Simulation summary

r²SCAN gives Li3Ca2OsO6 (C2/m) a hole effective mass mh* at 20° from [100] of 8.9 m₀, a valence-band hole effective mass at an angle of 20° to the reciprocal axis c* of 14 m₀ and a hole effective mass along b of 30 m₀.

r²SCAN gives Na3Bi2MnS6 (C2/m) an unsigned on-site spin magnetic moment (Mn, w/ SOC) of 3.78 μB and a total spin magnetic moment with spin-orbit coupling of 4.00 μB per formula unit.